Formula & Space group & System & Functional & Remark & Substitution energy [eV] \\
\hline
Mg$_3$RhAg$_2$ & P4/mmm, no. 123 & indium incorporated on the magnesium sublattice (13-fold site), 1 in 12 & r2SCAN+rVV10 & - & -0.19 \\
V$_5$Al$_3$ & C2/m, no. 12 & molybdenum incorporated on the vanadium sublattice (next to 4 Al and 8 V), 1 in 20 & r2SCAN meta-GGA & - & 0.15 \\
alpha-lanthanum metaborate & - & selenium incorporated on the oxygen sublattice (site 1 of 3), 1 in 36 & DFT (PBEsol) & - & 5.70 \\
YTaN2 & Pnma & Bi substituting for Y, 1 in 8 & r2SCAN meta-GGA & - & 6.78 \\
InSiTe3 & P-31m & Rh substituting for Te, 1 in 18 & r2SCAN+rVV10 & doubtful: it includes the strain energy of another functional's geometry & 1.91 \\
Sr$_2$CrNbO$_6$ & C2/m, no. 12 & fluorine incorporated on the oxygen sublattice (5-fold site), 1 in 18 & N12 & not the ground state; doubtful: it includes the strain energy of another functional's geometry & -0.11 \\
Ta$_3$W$_2$ & I4/mmm, no. 139 & niobium incorporated on the tungsten sublattice, 1 in 10 & HSE06 hybrid DFT & - & 0.26 \\
Ca2Ta2O7 & Fd-3m & Bi substituting for Ta, 1 in 8 & optB88-vdW & doubtful: it includes the strain energy of another functional's geometry & 8.04 \\
D024 TiPt$_3$ & P6$_3$/mmc, no. 194 & tungsten incorporated on the titanium sublattice (site 1 of 2), 1 in 8 & WC & doubtful: it includes the strain energy of another functional's geometry & 2.74 \\
LaAs5 & P21/m & Pb substituting for As (5-fold site), 1 in 30 & DFT (PBEsol) & - & 0.58 \\
SrRh$_2$B$_2$N & I4/mmm, no. 139 & calcium incorporated on the strontium sublattice, 1 in 5 & DFT (PBEsol) & - & -0.17 \\
Cr$_2$TiTa$_2$C$_5$ & R3m, no. 160 & niobium incorporated on the titanium sublattice, 1 in 4 & SevenNet-l3i5 (machine-learned potential) & not the ground state & 0.99 \\
cubic strontium ferrate(IV) & - & ruthenium incorporated on the iron sublattice, 1 in 7 & DFT (PBEsol) & doubtful: the cell isn't fully relaxed & 1.23 \\
Al6P5As & C222 & Cd substituting for Al (next to 1 As and 3 P), 1 in 24 & DFT-LDA & doubtful: it includes the strain energy of another functional's geometry & 2.13 \\
α-manganese molybdate & C2/m, no. 12 & gallium incorporated on the manganese sublattice (site 2 of 2), 1 in 4 & r2SCAN meta-GGA & not the ground state & 1.93 \\
Si5GeSn4 & C2 & Ga substituting for Si (site 5 of 5), 1 in 15 & r2SCAN meta-GGA & - & -0.07 \\
ordered In$_{0.4}$Al$_{0.6}$Sb & Cm, no. 8 & tin incorporated on the indium sublattice, 1 in 6 & PET-OMat-S (machine-learned potential) & - & 0.46 \\
Bi$_2$S$_2$Se & - & bromine incorporated on the selenium sublattice in a sheet, 1 in 7 & r2SCAN meta-GGA & - & 0.24 \\
BaZnPb & P6$_3$/mmc, no. 194 & cadmium incorporated on the zinc sublattice, 1 in 8 & r2SCAN meta-GGA & - & -0.10 \\
ZrNbO$_4$F & P222$_1$, no. 17 & tantalum incorporated on the zirconium sublattice, 1 in 4 & DFT (PBEsol) & - & 3.29 \\
Bi2Sb2S3 & R-3m & Pb substituting for Sb, 1 in 8 & DFT-LDA & - & 0.63 \\
Ti2RhPtCu2Al2 & P-4m2 & Ga substituting for Pt, 1 in 4 & r2SCAN+SOC & - & 1.82 \\
Ti2Pd9Ge & P4/mmm & Au substituting for Pd (site 3 of 4), 1 in 36 & SCAN+rVV10 & doubtful: it includes the strain energy of another functional's geometry & 0.17 \\
K4ZnAsP & R3m & Ba substituting for K (next to 3 As, 6 K and 1 P), 1 in 16 & optB88-vdW & doubtful: it includes the strain energy of another functional's geometry & -0.10 \\
zincblende gallium arsenide & F$\bar{4}$3m, no. 216 & vanadium incorporated on the gallium sublattice, 1 in 16 & DFT-LDA & doubtful: it includes the strain energy of another functional's geometry & 1.68 \\
TiIrRhIn & I-4m2 & Sn substituting for In, 1 in 8 & r2SCAN meta-GGA & - & -0.04 \\
CsZn4P3 & P4/mmm & point defect Ba_Cs, 1-in-4 replacement & r2SCAN+SOC & doubtful & -0.67 \\
Zr$_3$Ru$_4$Ga & R$\bar{3}$m, no. 166 & indium incorporated on the gallium sublattice, 1 in 4 & r2SCAN meta-GGA & - & 0.47 \\
Ba$_2$AlTe$_4$ & P2$_1$/m, no. 11 & arsenic incorporated on the tellurium sublattice (site 1 of 3), 1 in 16 & r2SCAN meta-GGA & doubtful & 1.91 \\
CaPt$_3$PdB & P6/mmm, no. 191 & gold incorporated on the palladium sublattice, 1 in 6 & HSE06 hybrid DFT & - & -0.14 \\
AgCuCdSiS$_4$ & I$\bar{4}$, no. 82 & gold incorporated on the cadmium sublattice, 1 in 4 & DFT (PBEsol) & - & 1.63 \\
WAlO4 & C2/m & Se substituting for W, 1 in 6 & r2SCAN+D3(BJ)-ATM & doubtful: it includes the strain energy of another functional's geometry & 5.96 \\